Ca2InN [Cmcm], (001) surface, 10.0 Å film by r2SCAN meta-GGA => work function φ 3.31 eV
LiYAlSi2 [Imm2], (100) face, 6.0 Å thick film by GGA-PBE => work function φ 3.83 eV
WGe2 [I4/mmm], (001) face, 8.2 Å thick film by GGA-PBEsol => work function φ 4.57 eV
RhCo [P63/mmc], (10-10) face, 6.8 Å thick film by vdW-DF2 => work function φ 4.93 eV
IrCu [R-3m], (11-20) face, 5.3 Å thick film by GGA-PBEsol => work function φ 5.08 eV
hcp Rh [P63/mmc], (10-11) face, 12.3 Å thick film by optB88-vdW => work function φ 5.39 eV [lab value: Rh (fcc, Fm-3m): work function 4.75 eV (polycrystal)]
B2 CoFe, (110) face, 7.9 Å thick film by GGA-PBEsol => work function φ 5.01 eV
TaWS4, La_Ta defect in a sheet, 1 out of 6 by GGA-PBE => work function φ 5.77 eV
ZrTiSe4, sheet by PBE+SOC => work function φ 5.37 eV
fcc Au, (001) face, 12.2 Å thick film by RPBE => work function φ 4.88 eV [lab value: work function 5.47 eV (fcc, single crystal, (001) face)]
Nb2W3 [C2/m], (110) face, 12.8 Å thick film by GGA-PBEsol => work function φ 4.39 eV
IrPtGeSi [Pmn21], (100) surface, 10.8 Å film by DFT-LDA => work function φ 4.92 eV